Simulation summary

compound; space group; system; functional; bulk modulus [GPa]
La2Co2O3S2; I4/mmm; -; DFT-r2SCAN; 98
CoScTe; F-43m; -; DFT-r2SCAN; 121
In4Sn3O12; P-1; -; r2SCAN+rVV10; 186
pyrochlore Dy2V2O7; -; -; DFT-r2SCAN; 216
Ti10CoAs5; I422; -; DFT-r2SCAN; 148
Ni4AlGe3; R3; -; DFT-r2SCAN; 161
Y2Ga2SnGe2O12; P-1; no spin; r2SCAN+U+rVV10; 112
AlB; R3m; -; DFT-r2SCAN; 138
Eu2OsH6; Fm-3m; -; DFT-r2SCAN; 58
SrFeSbO5; Pbam; -; r2SCAN+U; 121
VCo; Pm-3m; -; DFT-r2SCAN; 210
La3RhPd; P21/c; -; DFT-r2SCAN; 48
LiFe6Ge6; P6/mmm; -; DFT-r2SCAN; 125
TiSb (titanium monoantimonide); P63/mmc; -; DFT-r2SCAN; 86
Ba2Ca2Sb2O; I4/mmm; -; r2SCAN+rVV10; 45
Sr5Bi2O2; P4/mmm; -; r2SCAN+rVV10; 48